DFT results

We ran r²SCAN on hexagonal RbSrCO₃F in #187 (ε_biax = +2% in the (101̄0) plane) and found that its lowest ω_opt(Γ) (< 0 if imaginary) is 79.66 cm⁻¹, its direction-averaged optical dielectric constant is 2.284 and its polarization-averaged long-wavelength refractive index is 1.511. We ran SevenNet-0 (machine-learned potential) on cubic PtCuAgSb in #216 and found that its lowest ω_opt(Γ) (< 0 if imaginary) is 65.79 cm⁻¹. We ran r²SCAN on FeNi2Cu in P4/mmm (on the lattice of FePd2Cu) and found that its lowest ω_opt(Γ) (< 0 if imaginary) is 93.46 cm⁻¹. We ran HSEsol on tetragonal NbCu₂ in #139 and found that its lowest ω_opt(Γ) (< 0 if imaginary) is 157.7 cm⁻¹. We ran EAM (force field) on tetragonal TiPtAuAg in #119 and found that its lowest ω_opt(Γ) (< 0 if imaginary) is 97.10 cm⁻¹. When tetragonal CdCu in #123 is calculated with GGA-PBEsol, the lowest ω_opt(Γ) (< 0 if imaginary) is 164.5 cm⁻¹. We ran HSE on trigonal TlScCdF₆ in #149 (in the unit cell of CsScCdF₆) and found that its lowest ω_opt(Γ) (< 0 if imaginary) is 22.41 cm⁻¹. When K3NbO4 in Imm2 is calculated with MACE-MPA-0 (machine-learned potential), the lowest ω_opt(Γ) (< 0 if imaginary) is -93.60 cm⁻¹. We ran r²SCAN on NiAuIn in Imma and found that its lowest ω_opt(Γ) (< 0 if imaginary) is 21.65 cm⁻¹. When GaAl4N5 in R3m is calculated with GGA-PBEsol, the lowest ω_opt(Γ) (< 0 if imaginary) is 108.2 cm⁻¹, the direction-averaged optical dielectric constant is 4.840, the orientation-averaged phonon thermal conductivity at room temperature is 126.4 W/m·K, the 300 K lattice thermal conductivity (LTC) transverse to the c axis is 160.7 W/m·K, the direction-averaged lattice contribution to the thermal conductivity at room temperature with every element isotopically pure is 130.7 W/m·K and the polarization-averaged long-wavelength refractive index is 2.200. We ran SOGGA on orthorhombic Sc₂FeRuIn₂ in #38 (uniaxial [100] strain of +3.6%, laterally clamped) and found that its lowest ω_opt(Γ) (< 0 if imaginary) is 107.2 cm⁻¹. When LaHf2Al4 in I4/mmm is calculated with HSE, the lowest ω_opt(Γ) (< 0 if imaginary) is 62.23 cm⁻¹.